r²SCAN+rVV10 shifted to the HSE06 gap run on trigonal RbSrInCl₆ (space group P3̄1c) finished: RI (long-wavelength limit) = 1.63, ε_inf = 2.67, real refractive index (589 nm) = 1.66, static electronic birefringence = 0.015, birefringence at a wavelength of 589 nm = 0.016, Abbe coefficient = 41
r2SCAN run on orthorhombic Pt₅Au₃ (space group Cmmm) finished: spectral reflectance R(λ) at 450 nm = 61 %, spectral reflectance R(λ) at 550 nm = 70 %, spectral reflectance R(λ) at 633 nm = 71 %, spectral reflectance R(λ) at 650 nm = 72 %
r2SCAN run on rhombohedral Tl₂InAlF₆ (space group R3̄) finished: main component V_zz of the EFG tensor at Tl = -3.08 ×10²¹ V/m², η_Q(Tl) = 0.00, main component V_zz of the EFG tensor at In = 1.13 ×10²¹ V/m², η_Q(In) = 0.00, In quadrupolar coupling constant C_Q (absolute value) = 21.1 MHz, highest NQR transition frequency for In = 3.52 MHz
r²SCAN shifted to the HSE06 gap run on cubic Zn₄P₆N₁₂Se (space group I4̄3m) finished: optical absorption edge at 10 μm⁻¹ (direct transitions only) = 6.30 eV, α at 589 nm (direct transitions only) = 0.00 per μm, maximum theoretical PV efficiency for a 0.5-micrometer-thick absorber (direct absorption only) = 0.0 %
r2SCAN run on orthorhombic VCoNi₆ (space group Amm2) finished: V 3d orbital occupancy per atom = 3.9, E_F-referenced center of mass of the occupied V 3d partial DOS = -2.75 eV, Co 3d orbital occupancy per atom = 7.8, E_F-referenced center of mass of the occupied Co 3d partial DOS = -2.74 eV, Ni 3d orbital occupancy per atom = 8.8, E_F-referenced center of mass of the occupied Ni 3d partial DOS = -2.30 eV
r2SCAN run on trigonal Ni₂IrZn₃ (space group P3̄m1) finished: elastic stiffness C11 = 314 GPa, elastic stiffness C12 = 135 GPa, elastic stiffness C13 = 113 GPa, elastic stiffness C33 = 346 GPa, elastic stiffness C44 = 59.3 GPa, elastic stiffness C14 = 36.6 GPa
r²SCAN+rVV10 run on triclinic C₁₂H₁₅ClN₂O₂S (space group P1̄) finished: m_e* (7° from [100]) = 4.5 m_e, electron effective mass at 10° from [011̄] = 7.2 m_e, electron effective mass at 9° from [11̄1̄] = 19 m_e
r2SCAN run on orthorhombic ScHfCr₄ (space group F222) finished: calculated band-gap energy = 0.00 eV